Simulation summary

## Si₆CSn₅ (space group No. 5)
PET-OMAD-S (machine-learned potential) results
modulus of rigidity (Hill average): 35.34 GPa
isotropic Young's modulus in the Voigt–Reuss–Hill (VRH) scheme: 90.92 GPa
highest Γ-point phonon frequency of the simulation cell: 637.9 cm-1
VRH Poisson's ratio: 0.286
polycrystalline longitudinal elastic wave velocity vl: 5.034 km s⁻¹
polycrystalline shear wave velocity: 2.754 km s⁻¹

## Sr4TeS3 (space group Pm-3m)
PET-OMat-S+D3(BJ) (machine-learned potential) results
modulus of rigidity (Hill average): 30.19 GPa
isotropic Young's modulus in the Voigt–Reuss–Hill (VRH) scheme: 74.35 GPa
highest Γ-point phonon frequency of the simulation cell: 196.6 cm-1
mixing energy relative to SrS and SrTe in the Fm-3m structure: 85.34 meV/atom
VRH Poisson's ratio: 0.231
polycrystalline longitudinal elastic wave velocity vl: 4.623 km s⁻¹

## In₃GaSe₄ (space group No. 160)
MACE-MPA-0+D3(BJ) (machine-learned potential) results
modulus of rigidity (Hill average): 15.49 GPa
isotropic Young's modulus in the Voigt–Reuss–Hill (VRH) scheme: 39.08 GPa
stiffness matrix element C11: 70.26 GPa
stiffness matrix element C12: 26.01 GPa
stiffness matrix element C13: 8.44 GPa
stiffness matrix element C33: 37.61 GPa

## ScHfCu₄ (space group No. 123)
PET-MAD-S 1.6 (machine-learned potential) results
modulus of rigidity (Hill average): 40.14 GPa
isotropic Young's modulus in the Voigt–Reuss–Hill (VRH) scheme: 108.1 GPa
stiffness matrix element C11: 135.5 GPa
stiffness matrix element C12: 108.0 GPa
stiffness matrix element C13: 96.67 GPa
stiffness matrix element C33: 186.5 GPa

## defect chalcopyrite ZnGa₂Se₄
PET-OMAD-S (machine-learned potential) results
modulus of rigidity (Hill average): 26.96 GPa
isotropic Young's modulus in the Voigt–Reuss–Hill (VRH) scheme: 66.29 GPa
stiffness matrix element C11: 60.66 GPa
stiffness matrix element C12: 27.52 GPa
stiffness matrix element C13: 30.66 GPa
stiffness matrix element C33: 70.08 GPa

## LiHg₂GaTe₄ (space group No. 121)
MACE-MPA-0 (machine-learned potential) results
modulus of rigidity (Hill average): 11.69 GPa
isotropic Young's modulus in the Voigt–Reuss–Hill (VRH) scheme: 30.62 GPa
stiffness matrix element C11: 36.77 GPa
stiffness matrix element C12: 21.74 GPa
stiffness matrix element C13: 22.35 GPa
stiffness matrix element C33: 34.90 GPa

## Hf2Mn3Fe (space group R-3m)
HSE results
remark: doubtful
modulus of rigidity (Hill average): 75.36 GPa
isotropic Young's modulus in the Voigt–Reuss–Hill (VRH) scheme: 181.7 GPa
stiffness matrix element C11: 214.0 GPa
stiffness matrix element C12: 63.79 GPa
stiffness matrix element C13: 37.90 GPa
stiffness matrix element C33: 218.7 GPa

## MgHfO3 (space group R-3)
GGA-PBEsol results
modulus of rigidity (Hill average): 77.33 GPa
isotropic Young's modulus in the Voigt–Reuss–Hill (VRH) scheme: 198.9 GPa
stiffness matrix element C11: 295.7 GPa
stiffness matrix element C12: 135.5 GPa
stiffness matrix element C13: 82.00 GPa

## CsRb₂I₃ (space group No. 164)
PET-OMAD-S (machine-learned potential) results
modulus of rigidity (Hill average): 4.46 GPa
isotropic Young's modulus in the Voigt–Reuss–Hill (VRH) scheme: 11.61 GPa
stiffness matrix element C11: 15.35 GPa
stiffness matrix element C12: 5.40 GPa
stiffness matrix element C13: 8.25 GPa
stiffness matrix element C33: 13.07 GPa

## MgCdZn₂S₄ (space group No. 111)
PET-MAD-S 1.6+D3(BJ) (machine-learned potential) results
modulus of rigidity (Hill average): 24.32 GPa
isotropic Young's modulus in the Voigt–Reuss–Hill (VRH) scheme: 65.30 GPa
stiffness matrix element C11: 86.11 GPa
stiffness matrix element C12: 59.23 GPa
stiffness matrix element C13: 60.13 GPa
stiffness matrix element C33: 92.61 GPa

## HfTiMo₂ (space group No. 123)
PET-OMAD-S (machine-learned potential) results
modulus of rigidity (Hill average): 25.60 GPa
isotropic Young's modulus in the Voigt–Reuss–Hill (VRH) scheme: 72.76 GPa
stiffness matrix element C11: 207.4 GPa
stiffness matrix element C12: 125.2 GPa
stiffness matrix element C13: 128.6 GPa
stiffness matrix element C33: 206.0 GPa

## cinnabar (HgS)
PET-OMAD-S (machine-learned potential) results
modulus of rigidity (Hill average): 14.09 GPa
isotropic Young's modulus in the Voigt–Reuss–Hill (VRH) scheme: 35.30 GPa
stiffness matrix element C11: 38.22 GPa
stiffness matrix element C12: 9.81 GPa
stiffness matrix element C13: 18.09 GPa
stiffness matrix element C33: 51.77 GPa
lab value: C11 35 GPa (α (cinnabar)), C12 7.02 GPa (cinnabar, single crystal), C13 8.66 GPa (cinnabar, single crystal), C33 48.6 GPa (α (cinnabar))